DFT results

[PBEsol] 5-atom W cluster on the unpassivated (001) surface of β-Mo2N-type tetragonal W2N, energetically preferred flat adsorption geometry (remark: the surface is metastable, as it has a lower form): shortest W-W distance in the cluster = 2.66 angstrom, nearest-neighbour distance to surface N = 2.00 angstrom, Q_Bader of the cluster = 0.00 e, cluster net spin magnetic moment from Hirshfeld analysis = 0.0 μ_B, adhesion energy relative to the free cluster frozen in its supported geometry (positive = bound) = 25.63 eV
[RPBE] AuAl2 (purple gold) in Fm-3m, V_Au-V_Al divacancy (remark: the same calculation in r2SCAN missed its lab check on diffusion in compounds; a lower path may exist): activation energy for migration = 0.96 eV, activation enthalpy of diffusion, ΔHf + ΔHm, at stoichiometry and 300 °C = 3.88 eV
[ωB97M-V without VV10//ωB97X-D3(BJ)] gaseous Cu(CO)3, name: tricarbonylcopper (remark: not checked against measurements): rotationally averaged electronic polarisability in the static limit = 15.9 Å^3
[ωB97M-V//ωB97X-D3(BJ)] protonolysis reaction MoO2I2(g) + HCOOH(g) → MoO2(HCOO)I(g) + HI(g) (remark: this method missed its lab check on transition metals' reaction enthalpies): ΔH_rxn at 298 K = 19.2 kJ/mol, ΔG of reaction at 100 °C and 1 bar = 27.3 kJ/mol, ΔG of reaction at 200 °C and 1 bar = 29.4 kJ/mol, ΔG of reaction at 300 °C and 1 bar = 31.3 kJ/mol, ΔG of reaction at 400 °C and 1 bar = 33.1 kJ/mol
[r2SCAN+rVV10] a shorted capacitor of polar (Pca21) Hf0.5Zr0.5O2 (001) between N-ended WN(0001) electrodes, 8 cation planes thick, ordered alloy, NiAs-type WN strained to fit the film, abrupt single-domain model, polarization counted from cubic fluorite, at the interface that the polarization points toward (remark: not checked against measurements; the electrode is strained by up to 7.2%; the relaxation didn't fully converge; an electrode reconstructed; the film reconstructed here): vertical distance between the outermost film cations and the electrode's surface plane = 2.15 angstrom, buckling of the first electrode layer = 0.70 angstrom, Q_Bader/A of the electrode's nearer half = -3.49 e/nm², average Bader charge per O atom in the film's outermost O layer = -1.25 e, maximum protrusion of film oxygen beyond the film's outermost cations = 0.17 angstrom
[r2SCAN+rVV10] single hydrogen atom on the (111) face of platinum (remark: not checked against measurements; the program warned about an electronic state): E_ads (vs. isolated atom, negative = bound) = -2.919 eV
[rev-vdW-DF2//r2SCAN+rVV10] bare Ru(0001), RuO4 adsorbed on a full inhibitor layer of pyridine (bound by pyridine → pyridine*; 2.5 per nm²), less one molecule per cell,, 1.57 nm² cell (remark: not checked against measurements): energy of molecular adsorption, with negative values meaning bound = -4.08 eV
[r2SCAN + T-matrix and Boltzmann transport] wurtzite AlN in P63mc, Ce on Al's site, charge +1, no free-carrier scattering, 1e20 defects/cm³ (remark: this method missed its lab check on dopants that give free carriers; the defect's scattering is probably a little low): defect contribution to the mean phonon scattering rate at 2 THz = 25 ns⁻¹, defect contribution to the mean phonon scattering rate at 3 THz = 560 ns⁻¹, defect contribution to the mean phonon scattering rate at 4 THz = 97 ns⁻¹, defect contribution to the mean phonon scattering rate at 6 THz = 76 ns⁻¹, defect contribution to the mean phonon scattering rate at 8 THz = 110 ns⁻¹, defect contribution to the mean phonon scattering rate at 12 THz = 94 ns⁻¹
[ωB97M-V/SMD//B3LYP-D4] intermediate in the aqueous cleavage of the Si-O bond of Si(OPO(OH)2)(OSiH3)2-OSiH3 (a cluster model of SiO2) by F⁻, 3 further explicit waters, etchant at 1 mol/L, associative path; at this point: adduct: Wiberg bond order (WBO) of the silicon–oxygen bond to the leaving group = 0.65, intrinsic atomic orbital partial charge on the central silicon atom = 1.89 e, IAO atomic charge on the departing O atom = -0.99 e, Si-F Wiberg bond order (new bond) = 0.44
[B2GP-PLYP-D3(BJ)//ωB97X-D3(BJ)] gaseous GeCl3(OiPr), name: trichloro(isopropoxy)germane (remark: not checked against measurements; the ion is at best metastable): adiabatic ionization potential = 9.91 eV
[ωB97M-V/C-PCM//B3LYP-D4] Si-Si scission by HF(aq) (Si model cluster: Si(SiH3)F2-SiH3), microsolvated by 3 extra waters, 1 mol/L etchant, associative route (remark: this method missed its lab check; the change with temperature is unreliable): log₁₀(k_TST/s⁻¹) per bond (80 °C, [etchant] = 1 M) = -0.6
[r2SCAN on r2SCAN+rVV10 geometries] amorphous Si2N2O, reaction Si-O + H2 → Si-H + H-O of one molecule with one Si-O bond, at one 1.64 Å bond picked as typical, with the attacked Si bonded to 1 O and 3 N, and the leaving O to 2 Si at an angle of 157° to the bond (remark: barely checked against measurements; a learned potential made the glass; probably about 0.2 eV too low, to judge by coupled cluster on molecules): transition state energy ETS (referenced to the free gas and pristine glass) = 2.94 eV, energy barrier relative to the most stable pre-reaction complex at the bond = 2.76 eV